Simulation summary

theta-Al$_{2}$O$_{3}$, Si substitutional on Al (SiAl), on the Al site with 4 O neighbours at a mean 1.77 Å, net spin 0 μB at charge +1 and 1 μB at charge 0 / DD-r2SCAN (remark: one charge is never the lowest (negative U); such values missed their lab check) / vertical optical ionization energy, electron to the conduction band, initial charge state 0 3.99 eV / vertical PL energy, valence band hole captured by the defect at q = 0 4.66 eV
monoclinic HfO$_{2}$, vacancy–Sr defect pair (VO–SrHf), on the O site with 3 Hf neighbours at a mean 2.08 Å, net spin 1 μB at charge -1 and 0 μB at charge -2 / r2SCAN meta-GGA (remark: such energies were too low in their lab check) / vertical optical ionization energy, electron to the conduction band, initial charge state -2 1.32 eV
diamond cubic Si (Fd-3m), Au on Si's site next to Ga on Si's site, net spin 1 μB at charge -1 and 0 μB at charge -2 / HSE06 hybrid DFT (remark: such energies were too low in their lab check) / vertical optical ionization energy, electron to the conduction band, initial charge state -2 0.18 eV / vertical PL energy, valence band hole captured by the defect at q = -2 0.96 eV
anatase (TiO$_{2}$), N substitutional on O (NO), net spin 2 μB at charge +3 and 1 μB at charge +2, in a metastable form at charge +2 / r2SCAN meta-GGA (remark: one charge is never the lowest (negative U); such energies were too low in their lab check) / vertical optical ionization energy, electron to the conduction band, initial charge state +2 2.31 eV
bixbyite In2O3 (Ia-3), interstitial F, net spin 2 μB at charge +1 and 1 μB at charge 0 / HISS (remark: the same atoms are lower as another defect; the host also self-traps holes; such values missed their lab check) / vertical optical ionization energy, hole to the valence band, initial charge state +1 1.93 eV
alpha-quartz SiO$_{2}$ (P3$_{2}$21, trigonal), F–N defect pair (F$_{\mathrm{i}}$–N$_{\mathrm{O}}$), net spin 0 μB at charge 0 and 1 μB at charge -1 / DD-r2SCAN (remark: a lower electronic state was found; such values missed their lab check) / vertical optical ionization energy, electron to the conduction band, initial charge state -1 8.64 eV / vertical PL energy, valence band hole captured by the defect at q = -1 1.94 eV
HfZrO4 (Pc), vacancy of O next to a vacancy of Zr, on the O site with 2 Hf + 1 Zr neighbours at a mean 2.11 Å, net spin 1 μB at charge +1 and 0 μB at charge 0, in a metastable form at charge 0 / r2SCAN meta-GGA (remark: the host also self-traps holes; such energies were too low in their lab check) / vertical optical ionization energy, hole to the valence band, initial charge state +1 2.26 eV
baddeleyite (ZrO$_{2}$), Ni substitutional on Zr (NiZr), net spin 2 μB at charge +2 and 1 μB at charge +1, in a metastable form at charge +2 / HSE06 hybrid DFT (remark: the same atoms are lower as another defect; the host also self-traps holes; such energies were too low in their lab check) / vertical optical ionization energy, hole to the valence band, initial charge state +2 1.51 eV
A-type La$_{2}$O$_{3}$, C substitutional on O (CO), net spin 1 μB at charge +5 and 0 μB at charge +4, in a metastable form at charge +5 / DD-r2SCAN (remark: it has rearranged away from the named sites; one charge is never the lowest (negative U); an unsure charge correction; the host also self-traps holes; such values missed their lab check) / vertical optical ionization energy, hole to the valence band, initial charge state +5 2.74 eV
zincblende Si$_{0.5}$Ge$_{0.5}$, H–vacancy defect pair (H$_{\mathrm{i}}$–V$_{\mathrm{Si}}$), an ordered alloy, net spin 2 μB at charge -1 and 1 μB at charge -2 / HISS (remark: the spin is unsure; such values missed their lab check) / vertical optical ionization energy, electron to the conduction band, initial charge state -2 0.39 eV / vertical PL energy, valence band hole captured by the defect at q = -2 0.96 eV / vertical optical ionization energy, hole to the valence band, initial charge state -1 1.31 eV
h-BN (P6$_{3}$/mmc, hexagonal), Si substitutional on B (SiB), net spin 0 μB at charge +1 and 1 μB at charge 0 / HSE06 hybrid DFT (remark: such energies were too low in their lab check) / vertical optical ionization energy, electron to the conduction band, initial charge state 0 3.90 eV / vertical PL energy, valence band hole captured by the defect at q = 0 1.64 eV